clean Ru(0001), reaction aniline → NHPh* + H* (by N-H scission), 1.01 nm² of surface per supercell by RPBE//r2SCAN+rVV10 (remark: r2SCAN+rVV10 missed its lab check on barriers) -> reaction barrier from the adsorbed state 0.90 eV, ΔE‡ relative to the separated reactants 0.02 eV
TiSi2 (titanium disilicide) (Fddd, no. 70), Nb dopant on a Ti site by PBEsol on r2SCAN geometries (remark: not checked against measurements) -> dissolution energy of Nb with elemental bulk Nb and Ti as reference states -0.03 eV
loss of one H atom from adsorbed SiHI2 to the surface, forming SiI2* and H*, on Si-terminated NbSi2(10-12) by harmonic transition-state theory on r2SCAN+rVV10//rev-vdW-DF2 (remark: the same calculation in rev-vdW-DF2 missed its lab check on barriers; the surface itself rearranges) -> log10 of the reverse rate constant in s⁻¹ at 300 °C, per site at unit coverages 6.3
substitutional N at the O site in amorphous InGaZnO4, O site with initial bond lengths O–Zn = 1.92, 1.95, 2.22 Å and O–In = 2.09 Å by DD-PBE0 (remark: a learned potential made the glass; not checked against measurements, and a related check on crystals missed; a single hole may be bound too weakly; one site in one model) -> effective two-electron correlation energy (U_eff) 0.45 eV